First-principles data

Formula, Symmetry, Theory, Result
cubic KLiO, F-43m, DFT (r2SCAN), density 2.113 g/cm³; mean distance to the nearest neighbour 2.511 Å; lattice constant a 5.799 Å; mean distance from the K site to its 4 nearest neighbours 2.511 Å
orthorhombic LaCo2B2, Fddd, DFT (r2SCAN), density 7.207 g/cm³; mean distance to the nearest neighbour 2.175 Å; lattice constant a 5.768 Å; lattice constant b 8.853 Å; lattice constant c 10.05 Å; mean distance from the La site to its 18 nearest neighbours 3.058 Å
tetragonal Zr3Sc3Ru2Pt4, I4/mmm, DFT (r2SCAN), density 10.85 g/cm³; mean distance to the nearest neighbour 2.830 Å; lattice constant a 4.611 Å; lattice constant c 20.03 Å; mean distance from Sc to its 8 nearest neighbours 2.846 Å; mean distance from Zr to its 8 nearest neighbours 2.847 Å
NaRbO2, Imm2, hybrid DFT (HSE06), density 2.976 g/cm³; mean distance to the nearest neighbour 2.008 Å; lattice constant a 3.779 Å; lattice constant b 6.088 Å; lattice constant c 6.813 Å; mean distance from the Na site to its 6 nearest neighbours 2.594 Å
hexagonal Rh3Zn, P6_3/mmc, DFT (r2SCAN), density 11.38 g/cm³; mean distance to the nearest neighbour 2.667 Å; lattice constant a 5.361 Å; lattice constant c 4.388 Å; mean distance from the Rh site to its 12 nearest neighbours 2.684 Å
orthorhombic SrS3, Aea2, hybrid DFT (HSE06), density 2.998 g/cm³; mean distance to the nearest neighbour 2.296 Å; lattice constant b 8.072 Å; lattice constant c 7.211 Å; mean distance from the Sr site to its 9 nearest neighbours 3.186 Å
orthorhombic HfTi2GeO8, Cmmm, DFT (r2SCAN), density 6.165 g/cm³; mean distance to the nearest neighbour 1.938 Å; lattice constant a 6.481 Å; lattice constant b 6.547 Å; lattice constant c 6.028 Å; mean distance from the Ti site to its 6 nearest neighbours 1.967 Å
orthorhombic Zr2MoN, Immm, DFT (r2SCAN), density 7.250 g/cm³; mean distance to the nearest neighbour 2.137 Å; lattice constant a 3.341 Å; lattice constant b 3.985 Å; lattice constant c 10.06 Å; mean distance from the Mo site to its 2 nearest neighbours 1.992 Å